Calculated properties

* the reaction CH3CH(CH3)NCHCNC(CH2)CH3* → CH3CH(CH2)NCHCNC(CH2)CH3* + H* on Ni-terminated δ-Ni2Si(100) (axes b < a < c): RPBE//rev-vdW-DF2 (remark: not checked against measurements) energy change of the surface reaction, each species adsorbed on its own 1.05 eV
* cyclo[C(CH2CH3)(SiI3)CHCHCHCH](ad) → C2H5C5H4(ad) + SiI3(ad) on NiSi(111) (Ni/Si termination): RPBE//rev-vdW-DF2 (remark: not checked against measurements) energy change of the surface reaction, each species adsorbed on its own -1.34 eV
* the reaction Ta(CH3O)2* → Ta(CH3O)* + CH3O* on N-terminated ε-TaN(10-11): r²SCAN+rVV10//rev-vdW-DF2 (remark: this method puts whole depositions too far uphill) energy change of the surface reaction, each species adsorbed on its own -0.01 eV
* amorphous SiO2 with 4.1 OH per nm², reaction O-H* + MoOCl4 → O-MoOCl3* + HCl at a full inhibitor layer of ethanol (bound by EtOH + OH* → C2H5O* + H2O; 3.4 per nm²), less one molecule per cell,, 1.45 nm² cell: ωB97M-V//r²SCAN+rVV10 (remark: not checked against measurements; one patch of a glass that a learned potential made; the separated products may be too high; the slab has a lower form) reaction energy from the separated reactants to the separated products -0.11 eV
* CH2CHC(a) → CHCHC(a) + H(a) on the (110) face of CsCl-prototype RuSi terminated by both Ru and Si: rev-vdW-DF2 (remark: not checked against measurements) energy change of the surface reaction, each species adsorbed on its own 0.33 eV
* Cu2O(100) with 5.6 bridging OH per nm² (a model of copper's native oxide), reaction butanal → C4H7O* + H* (as an enolate), 1.43 nm² cell: HSE06-D3(BJ)//r²SCAN+rVV10 (remark: not checked against measurements) ΔE_rxn (separated reactants → adsorbed products, surface annealed) -0.47 eV
* reaction NH3* → NH2* + H* on Ru(0001) precovered with 2.9 tmm per nm², 1.02 nm² cell, tmm: trimethylenemethane: rev-vdW-DF2 (remark: not checked against measurements) energy change of the surface reaction, each species adsorbed on its own -0.39 eV
* SrO termination of the clean tetragonal SrTiO3(001) surface, etch step *Sr + *OH + HBr(g) → *Sr-Br + H2O(g) (HBr turning OH into H2O, with its Br going to Sr; once the site has reacted with 1 HBr), 1.21 nm² supercell: HSE06-D3(BJ)//r²SCAN+rVV10 (remark: not checked against measurements; other bonds change too) energy of reaction at the most favorable site found, from isolated reactants to desorbed products -1.24 eV
* reaction between surface-bound NH3 and one chlorine adatom that leaves NH2 and HCl adsorbed on the Si-terminated (10-11) face of hexagonal MoSi2: rev-vdW-DF2 (remark: not checked against measurements) energy change of the surface reaction, each species adsorbed on its own 0.78 eV
* bare rutile TiO2(110), etch step *OH + *OH → *O + H2O(g) (H2O forming from OH and a neighbouring OH; once the site has reacted with 2 HF), 1.15 nm² cell: r²SCAN+rVV10 (remark: not checked against measurements; other bonds change too; sensitive to the slab's thickness; the initial surface may have a lower form) reaction energy to separated products at the most favorable site found 1.23 eV
* Si(001)-(2×1)-H surface, reaction H* + H* → H2(g) (recombinative desorption; both atoms leave one Si atom) with both atoms from the first of two neighbouring top atoms that aren't dimerised (SiH-H and SiH-H), 2.36 nm² supercell: r²SCAN+rVV10 (remark: not checked against measurements) reaction energy with products at infinite separation 1.74 eV, reaction energy to the adsorbed products, before desorption 1.92 eV
* CCHCCHCO* → CHCCHC* + CO* on Ir(111): rev-vdW-DF2 (remark: not checked against measurements) energy change of the surface reaction, each species adsorbed on its own -0.67 eV
* amorphous HfO2 with 6.7 OH per 100 Å² of surface, reaction HfCp2Cl2 → HfC10H10Cl* + Cl* (HfCp2Cl2 = dichlorobis(cyclopentadienyl)hafnium), surface cell area 1.19 nm²: optB88-vdW//r²SCAN+rVV10 (remark: not checked against measurements; one patch of a glass that a learned potential made) reaction energy with the products still adsorbed, referenced to the separated reactants -1.41 eV
* the reaction CHNH2* → CHNH* + H* on Al-terminated Al3Ti(110): optB88-vdW//rev-vdW-DF2 (remark: not checked against measurements) energy change of the surface reaction, each species adsorbed on its own -0.32 eV
* H-passivated Al0.25Ga0.75N(0001), reaction H* + H* → H2(g) (recombinative desorption) at two neighbouring top atoms (Ga-H and Ga-H), θ_H = 0.75 ML, cell area 1.04 nm²: r²SCAN+rVV10 (remark: not checked against measurements; one random arrangement of the alloy) reaction energy with products at infinite separation 2.40 eV, reaction energy to the adsorbed products, before desorption 2.14 eV, desorption energy of the gaseous product 0.26 eV
* reaction Mo(C6H6)* + O* → Mo* + cyclo[CH(O)CHCHCHCHCH]* on Mo(111): RPBE//rev-vdW-DF2 (remark: this method puts whole depositions too far uphill) energy change of the surface reaction, each species adsorbed on its own 1.93 eV
* bond-breaking step that turns adsorbed SiH3Cl into adsorbed SiH2Cl plus hydrogen adatom on Co/Si-terminated CoSi(100): r²SCAN+rVV10//rev-vdW-DF2 (remark: not checked against measurements; the slab's lower magnetic state isn't used) energy change of the surface reaction, each species adsorbed on its own -0.25 eV
* the reaction CH3CO* → CH3C* + O* on Al/Co-terminated CoAl(110): rev-vdW-DF2 (remark: not checked against measurements) energy change of the surface reaction, each species adsorbed on its own -0.76 eV
* surface reaction MoF5* + Si* → MoF4* + SiF* on the Si-terminated Mo3Si(110) surface: rev-vdW-DF2 (remark: this method puts whole depositions too far uphill; a bond is so stretched that an adsorbate may be little more than its pieces) energy change of the surface reaction, each species adsorbed on its own -0.64 eV
* SiCl3N(CH3)2* → SiCl2N(CH3)2* + Cl* on Si-terminated TiSi(210) (b < c < a): rev-vdW-DF2 (remark: not checked against measurements) energy change of the surface reaction, each species adsorbed on its own -1.51 eV
* bare Cu(111), reaction Hf(MeCp)2Me(OMe) → Hf(MeCp)2(OMe)* + Me* (Hf(MeCp)2Me(OMe) = methoxo(methyl)bis(methylcyclopentadienyl)hafnium) at a full inhibitor layer of butanethiol (bound by BuSH → C4H9S* + ½ H2; 6.1 per nm²), less one molecule per cell,, 1.48 nm² cell: rev-vdW-DF2//r²SCAN+rVV10 (remark: not checked against measurements; a product has no bond to the surface, and might desorb; a surface atom is drawn up, over an unknown barrier) reaction energy with the products still adsorbed, referenced to the separated reactants 1.23 eV
* Ni(CH2CHCH2)(CH2CHCH)* → Ni(CH2CHCH2)* + CH2CHCH* on Si-terminated NiSi2(111): rev-vdW-DF2 (remark: this method puts whole depositions too far uphill) energy change of the surface reaction, each species adsorbed on its own -0.49 eV
* bond-breaking step that turns adsorbed Ti(NH)Cl2 into adsorbed Ti(NH)Cl plus chlorine adatom on N/Ti-terminated TiN(100): optB88-vdW//rev-vdW-DF2 (remark: this method puts whole depositions too far uphill) energy change of the surface reaction, each species adsorbed on its own 0.88 eV
* hydroxylated wurtzite ZnO(0001), with 5.6 bridging OH per nm², reaction O-ZnEt* + O3 → O-Zn(CH2CH2-OOOH)* (oxidant's insertion; following O-H* + ZnEt2 → O-ZnEt* + C2H6; the grafted Zn is bonded to one O and one OH of the surface), 1.08 nm² cell: r²SCAN+rVV10 (remark: not checked against measurements; the polar slab has an unscreened field) product energy referenced to the separated reactants -2.38 eV, best-site reaction energy, separated reactants to product (best of the sites found) -2.93 eV